Computed values

formula; system; method; remark; result
unsupported 12-cation-layer HfO2 (011) slab cleaved from the centrosymmetric orthorhombic Pbcn phase; indices based on a 4.9 × 5.7 × 5.2 Å unit cell, bare surfaces; one-shot HSE06 on r2SCAN+rVV10 orbitals and geometries; "this method missed its lab check; the k-mesh can miss a band edge"; ionization energy (IE) from the bulk VBM to the mean vacuum level of the two faces 8.76 eV
a-SiC:H with 42 at.% H (modeled as Si40C44H60); reaction Si-Si + HF → Si-F + H-Si of one molecule with one Si-Si bond, at one 2.47 Å bond selected for low transition-state energy, attacked Si coordinated by 3 C and 1 Si, leaving Si by 3 C and 1 Si, its other bonds at 101°, 110° and 119° to the breaking bond; rev-vdW-DF2 on r2SCAN+rVV10 geometries; "the same calculation in r2SCAN+rVV10 missed its lab check on reaction energies; the glass is a bond-switching model"; ΔEr with respect to the isolated gas molecule and the empty glass host (exothermic if < 0) -0.86 eV
second TS of Si-N bond scission by H3PO4 in aqueous solution (Si(NH2)2F-N(SiH3)2 cluster model of silicon nitride); "3 further explicit waters, etchant at 1 mol/L, associative path; at this point: 2 H transfers"; ωB97M-V/SMD//B3LYP-D4; -; "Wiberg bond index (WBI) for the Si-N bond to the departing group 0.77; IAO charge on the central Si atom 1.82 e; intrinsic atomic orbital (IAO) charge of the departing nitrogen -1.31 e"
loss of O⁻ from FeOF on gas-phase electron attachment to leave neutral FeF; -; CCSD(T)//ωB97X-D3(BJ); "not checked against measurements; some of this molecule's thresholds have a large triples correction; a ground state's spin is unsure"; thermochemical onset at 0 K 3.22 eV
4H-silicon carbide; interstitial aluminum atom (Al_i), 4H polytype, +3 charge state, free-carrier scattering neglected, directionally averaged; PBEsol (partly with r2SCAN force constants) + T-matrix and Boltzmann transport; "the same calculation in r2SCAN missed its lab check on dopants that give free carriers; the defect's scattering is probably a little low"; "κL at 300 K with 1 × 10¹⁷ defects/cm³ 425 W/m-K; phonon thermal conductivity at 300 K and a defect density of 1 × 10¹⁸ cm⁻³ 419 W/m-K; κ_lat(300 K) at a defect concentration of 1×10¹⁹ cm⁻³ 379 W/m-K; lattice thermal conductivity (LTC) with 1 × 10^20 defects/cm^3 at T = 300 K 253 W/m-K; lattice thermal conductivity at 300 K for a defect concentration of 1 × 10²¹ cm⁻³ 118 W/m-K"
a-InGaZnO4 (cooling rate 3 K/ps); O vacancy (charge +1); LAK on r2SCAN geometries; "not checked against measurements; a learned potential made the glass; such forms are almost never the stable ones; some sites may ionize in a larger cell"; "average overall EPR linewidth (standard deviation) from In, Ga and H hyperfine interactions for 30 sites 180.5 mT; σ of the entire EPR pattern (In, Ga and H hfs), min of 30 sites 40.0 mT; rms width of the whole ESR spectrum from In, Ga and H hyperfine splittings (largest of 30 sites) 681.7 mT; site-to-site scatter (1σ, 30 sites) in the standard deviation of the entire EPR pattern arising from In, Ga and H hyperfine interactions 162.3 mT"
Sn + Cs system (two neutral atoms in free space); lowest electronic state obtained, classical binary collision, repulsive part of the potential only, energy in the centre-of-mass frame; scalar-relativistic PBE0; not checked against measurements; "diffusion cross section at 100 eV 6.12 Å²; diffusion cross section at 300 eV 3.80 Å²; diffusion cross section at 1000 eV 2.13 Å²; diffusion cross section at 3000 eV 1.14 Å²"
a free-standing (110) film of 10 cation layers cut from rock salt (Fm-3m) MgO; in-plane lattice relaxed, with areas as cut, bare; r2SCAN+rVV10; not checked against measurements; "average bond length in cation layer 1 from the surface (averaged over both surfaces) 2.027 Å; average bond length in cation layer 2 from the surface (averaged over both surfaces) 2.071 Å; average bond length in cation layer 3 from the surface (averaged over both surfaces) 2.090 Å; average bond length in cation layer 4 from the surface (averaged over both surfaces) 2.087 Å; average bond length in cation layer 5 from the surface (averaged over both surfaces) 2.088 Å"
H at the Cu(111)‖3C-SiC(111) coincidence interface, SiC being Si-terminated; A = 0.72 nm² per solute, coincidence lattice of 13:9 surface meshes, azimuthal rotation 13.9°, SiC strained by -1.4% and -1.4%; RPBE; "the same calculation in r2SCAN missed its lab check; an idealized interface, with no sites tried inside the SiC; the conductor would break within itself first; includes a transfer of charge that parted faces wouldn't have"; free-surface minus interface segregation energy per solute atom (Rice-Wang, negative = embrittling), with the solute on the SiC fracture surface -1.80 eV
amorphous GeS2; reaction Ge-S + H2O → Ge-OH + H-S of one molecule with one Ge-S bond, at one 2.22 Å bond picked as typical, with the attacked Ge bonded to 4 S, and the leaving S to 2 Ge at an angle of 100° to the bond; transition-state theory on r2SCAN+rVV10; "not checked against measurements; a learned potential made the glass; rough, as the saddle's unstable mode wasn't resolved; a higher saddle may lie on the way; no tunnelling or back reaction"; pre-exponential factor including the ZPE term at 900 °C (log10 of the value in s⁻¹) 12.0
a 4-atom Cu cluster on Si(100)-(2×1), with one Cl on each dimer atom; unreacted with the surface; PBEsol; "the same calculation in r2SCAN+rVV10 missed its lab check; an atom lies within the surface; rests on an intact structure that is metastable against reacting with the surface; the flat form isn't level"; energy of the heaped or upright form less the flat-lying form -0.24 eV
amorphous ZrO2 film on amorphous SiO2; "O atom (bonded to 3 Zr at 2.04 to 2.13 Å; 5.3 Å into the amorphous ZrO2 from the interface) in a stack"; PBEsol ΔSCF on HSE06 geometries; "atoms' shifts narrowly missed their lab check; one small model of the interface"; "ΔEB(O 1s) referenced to the average line position inside the a-ZrO2 layer 0.24 eV; initial-state component of the oxygen 1s chemical shift from the mean peak position inside the amorphous ZrO2 0.20 eV; O 1s binding-energy shift due to final-state effects (reference: average line inside the amorphous ZrO2 film) 0.04 eV"
bare Cu(111) slab; Ga atom (bonded to Cl, and to 3 Cu of the surface) of intact adsorbed GaCl, surface concentration Γ = 1.14 nm⁻²; r2SCAN+rVV10; -; "length of the Ga–Cl bond 2.12 Å; minimum adsorbate–substrate bond length d(Ga–Cu) 2.39 Å; maximum bond length r_max(Ga–Cu_surf) 2.41 Å; perpendicular height above the outermost heavy atom of the adsorbate-free substrate 1.9 Å"
loss of F⁻ from C5F10O on gas-phase electron attachment to leave neutral CF3C(O)C(CF3)2; parent molecule: perfluoro(3-methyl-2-butanone); r2SCAN-D4//ωB97X-D3(BJ); not checked against measurements; thermochemical onset at 0 K 0.93 eV
gas-phase DEA pathway of C3F3 with CF2⁻ as the ionic fragment and C2F as the neutral fragment; parent molecule: trifluoropropargyl radical; ωB97M-V//ωB97X-D3(BJ); not checked against measurements; thermochemical onset at 0 K 3.76 eV
the reaction CCHCHC* → CHCHC* + C* on Mo/Si-terminated tetragonal MoSi2(110); -; r2SCAN+rVV10//rev-vdW-DF2; not checked against measurements; ΔEr (each adsorbed species calculated separately) -0.02 eV